Calculated properties

Q: What does Stillinger-Weber (force field) give for wurtzite GaN (sheared by +2.25% between the [1-100] and [11-20] axes)?
A: The E(ε) − E(0) is 1.936 meV per atom and the shear component of the stress tensor is 2.418 GPa.

Task: estimate the PET-OMat-S (machine-learned potential) result for Zn3S2Te (space group I-4m2) (+3.6% biaxial strain in the (001) plane).
Answer: E(ε) − E(0) 13.55 meV per atom and average in-plane stress (tensile positive) 2.594 GPa

Q: What does DFT (r2SCAN) give for orthorhombic Cs₂AgAs (space group Cmcm, #63) (under biaxial strain of +1.5% in the (001) plane)?
A: The E(ε) − E(0) is 1.608 meV per atom and the average in-plane stress (tensile positive) is 0.452 GPa.

Q: What does DFT (r2SCAN) give for rhombohedral LaLiSTe (space group R-3m, #166) (under biaxial strain of +0.75% in the (10-10) plane)?
A: The E(ε) − E(0) is 0.648 meV per atom and the average in-plane stress (tensile positive) is 0.492 GPa.

Task: estimate the DFT (PBEsol) result for monoclinic PbSnSSe (space group P2/m, #10) (+1.6% biaxial strain parallel to (010), zero out-of-plane strain).
Answer: E(ε) − E(0) 5.405 meV per atom and average in-plane stress (tensile positive) 1.988 GPa

Q: What does Vashishta (force field) give for zinc-blende InP (space group F-43m, #216) ([110] axis strained uniaxially by +2.4%)?
A: The E(ε) − E(0) is 3.639 meV per atom and the σ_uniaxial (tensile > 0) is 1.904 GPa.

Task: estimate the CHGNet 0.3.0 (machine-learned potential) result for MgZnSSe (space group R3m) (+3% biaxial strain in the (10-10) plane, other dimensions held).
Answer: E(ε) − E(0) 13.03 meV per atom and average in-plane stress (tensile positive) 2.789 GPa

Task: estimate the DFT (PBEsol) result for In2Si2S3O3 (space group P1) (+2% uniaxial strain along [001], other dimensions held).
Answer: E(ε) − E(0) 2.355 meV per atom and σ_uniaxial (tensile > 0) 2.179 GPa

Task: estimate the TPSS result for tetragonal ordered Sn₀.₁₂₅Si₀.₈₇₅ (space group P-4m2, #115) (under biaxial strain of -0.5% in the (001) plane).
Answer: E(ε) − E(0) 0.556 meV per atom and average in-plane stress (tensile positive) -0.766 GPa

Q: What does BEEF-vdW give for monoclinic Cs₂BaCaZnSe₄ (space group Cm, #8) (+3% biaxial strain parallel to (010), zero out-of-plane strain)?
A: The E(ε) − E(0) is 6.752 meV per atom and the average in-plane stress (tensile positive) is 0.899 GPa.

Q: What does DFT (PBEsol) give for wurtz-stannite Cu₂CdSiSe₄ ([010] axis strained uniaxially by +1%)?
A: The E(ε) − E(0) is 0.463 meV per atom and the σ_uniaxial (tensile > 0) is 0.678 GPa.

Task: estimate the DFT (r2SCAN) result for trigonal KLiPdCl₆ (space group P312, #149) (under biaxial strain of -0.8% in the (11-20) plane).
Answer: E(ε) − E(0) 0.264 meV per atom and average in-plane stress (tensile positive) -0.197 GPa

Q: What does DFT (PBEsol) give for In2S3 (space group R-3c) (+1.5% shear strain between [0001] and [1-100])?
A: The E(ε) − E(0) is 0.311 meV per atom and the shear component of the stress tensor is 0.302 GPa.

Q: What does DFT (PBEsol) give for Zn3S2Se (space group I-4m2) (-0.5% biaxial strain in the (100) plane)?
A: The E(ε) − E(0) is 0.686 meV per atom and the average in-plane stress (tensile positive) is -0.697 GPa.

Q: What does rVV10 give for orthorhombic Li₂MgBr₄ (space group Cmmm, #65) (sheared by +2.25% between the [100] and [001] axes)?
A: The E(ε) − E(0) is 0.398 meV per atom and the shear component of the stress tensor is 0.241 GPa.

Task: estimate the DFT (PBEsol) result for monoclinic Co₂SbAsS₂ (space group P2₁, #4) (+3% strain along the [001] axis, no transverse cell relaxation).
Answer: E(ε) − E(0) 12.60 meV per atom and σ_uniaxial (tensile > 0) 8.661 GPa

Q: What does PET-OMAD-S (machine-learned potential) give for rhombohedral ordered In₀.₄Ga₀.₆As₀.₈Sb₀.₂ (space group R3m, #160) (under biaxial strain of -1% in the (0001) plane)?
A: The E(ε) − E(0) is 1.687 meV per atom and the average in-plane stress (tensile positive) is -1.079 GPa.

Q: What does MACE-MPA-0 (machine-learned potential) give for tetragonal ordered ZnS₀.₅Se₀.₅ (space group I-42d, #122) (+1% biaxial strain parallel to (110), zero out-of-plane strain)?
A: The E(ε) − E(0) is 1.993 meV per atom and the average in-plane stress (tensile positive) is 1.422 GPa.

Task: estimate the PET-OMAD-S (machine-learned potential) result for Mo (space group Im-3m) (+1.6% biaxial strain in the (111) plane, other dimensions held).
Answer: E(ε) − E(0) 13.37 meV per atom and average in-plane stress (tensile positive) 8.441 GPa

Task: estimate the MACE-MPA-0+D3(BJ) (machine-learned potential) result for rhombohedral CdAlSbSe (space group R3m, #160) (-3% biaxial strain parallel to (0001), zero out-of-plane strain).
Answer: E(ε) − E(0) 19.61 meV per atom and average in-plane stress (tensile positive) -3.997 GPa

Q: What does DFT (r2SCAN) give for trigonal In₂GaAsSb₂ (space group P3m1, #156) (under biaxial strain of -1.5% in the (0001) plane)?
A: The E(ε) − E(0) is 4.821 meV per atom and the average in-plane stress (tensile positive) is -1.708 GPa.

Task: estimate the DFT (PBEsol) result for monoclinic Pb₂Sn₂HgS₅ (space group Cm, #8) (under biaxial strain of +0.75% in the (010) plane).
Answer: E(ε) − E(0) 0.911 meV per atom and average in-plane stress (tensile positive) 0.780 GPa

Task: estimate the PET-OMAD-S (machine-learned potential) result for ScGe2 (space group Cmcm) (+3.6% uniaxial strain along [001]).
Answer: E(ε) − E(0) 8.534 meV per atom and σ_uniaxial (tensile > 0) 4.349 GPa

Task: estimate the GFN1-xTB (tight binding) result for orthorhombic Ga₅AlN₆ (space group Cmmm, #65) (under biaxial strain of +1% in the (001) plane).
Answer: E(ε) − E(0) 1.676 meV per atom and average in-plane stress (tensile positive) 2.372 GPa